WO3 (space group R-3c, no. 167) was studied in DFT-r2SCAN, where its polycrystalline shear modulus in the Voigt-Reuss-Hill approximation equals 70.78 GPa, its VRH Young's modulus equals 146.2 GPa, its c11 equals 154.2 GPa, its c12 equals -67.48 GPa, its c13 equals 34.95 GPa and its c33 equals 238.0 GPa. Ba3RuFe2Se9 (space group P-3m1) was studied in DFT-PBEsol, where its formation energy from the elements equals -0.8 eV per atom. Fe3Co3Pt2 (space group Fmmm, no. 69) (-2.25% biaxial strain parallel to (010), zero out-of-plane strain) was studied in DFT-r2SCAN (remark: doubtful: it relaxed to a cell whose proportions differ from the given one's by over 8%), where its net spin moment equals 1.9 μB/atom. MnAu (space group P4/mmm, no. 123) (fixed MnPd cell) was studied in DFT-PBEsol, where its mean NN distance equals 2.671 Å and its avg. NN distance at the Au site (12 neighbors) equals 2.705 Å.